Simulation summary

Na2MgC2O6 (space group R-3m) was studied in DFT (PBEsol), where its calculated energy band gap equals 3.42 eV.

Cu₂ZnGeTeSe₃ (space group P1, triclinic) was studied in hybrid DFT (HSE06), where its calculated energy band gap equals 1.07 eV.

AlBN2 (space group R3m) (+2.25% shear strain between [1-100] and [0001]) was studied in evGW0@r2SCAN, where its calculated energy band gap equals 4.31 eV.

NaMgSb (space group P4/nmm) was studied in CAM-B3LYP, where its calculated energy band gap equals 4.07 eV.

SrScAu₂Ga₂ (space group P-3m1, trigonal) (at the lattice parameters of SrYAu₂Ga₂) was studied in DFT (LDA), where its calculated energy band gap equals 0.00 eV.

Within hybrid DFT (HSE06), Ta5Mo (space group Cmmm) is found to have a calculated energy band gap of 0.00 eV.

Within B3PW91, PbSiN₂ (space group I-42d, tetragonal) is found to have a calculated energy band gap of 1.36 eV.

Within SOGGA, RaBaSe2 (space group R-3m) is found to have a calculated energy band gap of 1.89 eV.

ScRh₂Ni (space group P4/mmm, tetragonal) was studied in hybrid DFT (HSE06), where its calculated energy band gap equals 0.00 eV.

NbPt₄ (space group I4/m, tetragonal) was studied in HISS, where its calculated energy band gap equals 0.00 eV.

Within CAM-B3LYP, ordered Cd₀.₅Zn₀.₅In₂O₄ (space group F-43m, cubic) is found to have a calculated energy band gap of 5.69 eV.

α-WO₃ (space group P4/nmm, tetragonal) (-3.6% (100) biaxial strain) was studied in hybrid DFT (HSE06) (remark: doubtful: the cell's symmetry or starting geometry may have kept it from a lower structure), where its calculated energy band gap equals 1.65 eV. In experiments on unstrained WO3 (phase not stated), the band gap is 2.7 eV (indirect, approximate).

Within DFT (LDA), Zr₂CoNi (space group P2₁/m, monoclinic) (under an applied pressure of 8 GPa) is found to have a calculated energy band gap of 0.00 eV.

Within hybrid DFT (HSE06), Na₂O (space group P-3m1, trigonal) is found to have a calculated energy band gap of 1.85 eV.

Ir₂MnAl (space group P4/mmm, tetragonal) was studied in HSE03, where its calculated energy band gap equals 0.00 eV.

Within HSE06+D3, Zr₂TiSe₃H₃I₃ (space group Cm, monoclinic) is found to have a calculated energy band gap of 1.86 eV.